compound & space group & case & method & remark & result \\
\hline
an extra Fe atom in fluorosilicate glass (SiOF) with 7% F & - & mean over cells' lowest sites & PBEsol on r²SCAN geometries & not checked against measurements; the glass is a bond-switching model & transition level above valence band (+2/+1) 2.07 eV; transition level above valence band (+1/0) 3.44 eV; transition level above valence band (0/-1) 4.67 eV \\
O-deficient site (V_O) with 2 H added, close to the a-ZrO$_2$/a-Al$_2$O$_3$ interface & - & 0.1 Å into the amorphous Al2O3 from interface 1 & r²SCAN & one site in one model; a nearby site is lower; a lower state of another sort isn't counted; the same calculation in HSE06 missed its lab check & transition level above valence band of amorphous ZrO2 (+2/0) 2.66 eV \\
*SiBr$_4$ → *SiBr$_3$ + *Br on Mo$_5$Si$_3$(110) (Si-terminated) & - & - & optB88-vdW//rev-vdW-DF2 & the same calculation in rev-vdW-DF2 missed its lab check & activation barrier from the adsorbed reactant 0.27 eV; energy of the transition state relative to the gas-phase reactant -0.35 eV \\
Si(100)-(2×1), with one NH2 and one H on each dimer, and every NH2 on the same side of the row & - & F atom (bonded to Si of the surface; one of 2 alike) of reacted SF6 (split into F4S (with no bond to the surface) and 2 × F (on Si)), coverage 0.85 per nm² & r²SCAN ΔSCF on r²SCAN+rVV10 geometries & not checked against measurements; other products may be lower & core-level F 1s binding-energy shift (relative to F bonded to S in gaseous SF6) -4.99 eV; initial-state part of the F 1s shift (relative to F bonded to S in gaseous SF6) -2.68 eV; final-state (screening) part of the F 1s shift (relative to F bonded to S in gaseous SF6) -2.31 eV \\
W & Pm$\bar{3}$n, no. 223 & Nb impurity & PBEsol on r²SCAN geometries & the same calculation in r2SCAN missed its lab check on differences between solutes & equilibrium activation energy of diffusion by vacancies, from its most stable site 6.66 eV \\
bulk diffusion of Ir in Rh & - & - & GGA-PBEsol & the same calculation in r2SCAN missed its lab check & activation energy including any defect formation 4.44 eV \\
alpha-Al$_2$O$_3$ & - & substitutional molybdenum on the aluminum site, charge +2, spin 1/2, about C1 symmetry, nucleus: O with 3 Al at 1.89 to 2.07 Å and 1 Mo at 2.02 Å, 2.02 Å from the atom with the most spin & HSE & - & principal ¹⁷O hyperfine value (smallest in size) 2.06 MHz; principal ¹⁷O hyperfine value (middle in size) 3.02 MHz; principal ¹⁷O hyperfine value (largest in size) -16.5 MHz; core-polarization part of the isotropic ¹⁷O hyperfine coupling 3.69 MHz \\
InGaZnO$_4$ (R3m) with [Sb_Zn] = 7.7×10²⁰ cm⁻³ (6.25% of all Zn sites) & - & crystal with Ga and Zn in separate layers, periodic array of neutral dopants, at the undoped r2SCAN lattice, a competing form, site symmetry 1 & r²SCAN & not checked against measurements & energy relative to the preferred form with site symmetry m 0.02 eV; mean nearest-neighbor distance of Sb 2.141 Å; shortest nearest-neighbor distance of Sb 2.062 Å; longest nearest-neighbor distance of Sb 2.318 Å; displacement of Sb from the lattice site 0.19 Å \\
amorphous indium gallium zinc oxide with an atomic ratio of In:Ga:Zn = 2:1:3 & - & Zn atom (neighbours O at 1.93, 1.94, 1.98 and 2.43 Å; nearest metal Zn at 2.92 Å; 3.85 Å from the defect) at an O vacancy (charge +2; the missing O was bonded to 3 In and 1 Zn; nearest metals Zn at 2.1 Å, In at 2.2 Å, In at 2.4 Å, In at 2.6 Å and In at 3.5 Å) & HSE06 on r²SCAN geometries & such values missed their lab check; a learned potential made the glass; includes a lasting rearrangement of the glass & quadrupole coupling C_Q of ⁶⁷Zn 40.6 MHz; field-gradient asymmetry η 0.17 \\
ordered Ga$_{0.5}$Al$_{0.5}$Sb & P$\bar{4}$m2, no. 115 & substitutional iridium on the gallium site, an ordered alloy, with the pure elements as reservoirs & HSE & a hybrid suits this metal reservoir poorly; not checked against measurements & formation energy with Fermi level at valence band top (charge -1) 2.83 eV \\
non-crystalline LaAlO$_3$ & - & one Kr atom & r²SCAN+rVV10 & not checked against measurements; a learned potential made the glass; in some cells a lower path may be missing, or what the saddle joins is unconfirmed, or the barrier is only a lower bound for its path & barrier to permeation (highest point of the easiest path through the glass, relative to the free gas, median over 5 cells) 4.43 eV; barrier to permeation with zero-point energy (highest point of the easiest path through the glass, relative to the free gas, median over 5 cells) 4.46 eV \\
solid Li(hmds)(C5H13NO) (C5H13NO has SMILES COCCN(C)C) & - & molecular crystal, space group P21/c, 4 formula units per primitive cell, an ordered model of a disordered crystal & r²SCAN-D4//rev-vdW-DF2 & the same calculation in rev-vdW-DF2 missed its lab check on differences between like compounds & static sublimation energy (no vibrations) 104.6 kJ/mol; sublimation enthalpy at 298 K (estimated as the static energy minus 2RT) 99.7 kJ/mol; D4 dispersion part of the static sublimation energy 60.9 kJ/mol \\
reaction Ir(MeCp)(cod)* + O* → Ir(cod)* + cyclo[C(CH3)CH(O)CHCHCH]* on Ir(100) & - & cod: 1,5-cyclooctadiene & RPBE//rev-vdW-DF2 & the path may rise further; only an estimate, as no saddle converged & activation barrier from the separately adsorbed reactants 0.10 eV \\
decomposition of chemisorbed or physisorbed SiCl₂CH₂CHCH₂ to surface-bound SiClCH₂CHCH₂ and Cl on Co/Si-terminated CoSi₂(110) & - & - & optB88-vdW//rev-vdW-DF2 & not checked against measurements; the surface itself rearranges & reaction energy (each species adsorbed separately) 0.10 eV \\
Ruddlesden-Popper phase Sr$_5$Ti$_4$O$_{13}$ with 1 La-for-Sr and 1 Al-for-Ti substitutions per 2 formula units & - & lowest arrangement found, stress-free, space group C2, the ideal Ruddlesden-Popper cell's axes a ≤ b & PBEsol on r²SCAN+rVV10 geometries & not checked against measurements & mean Born effective charge of Ti along a 6.89 e; mean Born effective charge of Ti along b 6.78 e; mean Born effective charge of Ti along c 6.02 e; mean Born effective charge of Al along a 3.84 e; mean Born effective charge of Al along b 3.89 e; mean Born effective charge of Al along c 3.83 e \\
Hf$_{0.75}$Zr$_{0.25}$O$_2$ with the monoclinic P21/c structure and 6.25% cationic substitution by Si & - & stress-free, one quasi-random Hf23Zr7Si2O64 cell & r²SCAN+rVV10 & not checked against measurements & Hill bulk modulus 207 GPa; Hill shear modulus 94 GPa \\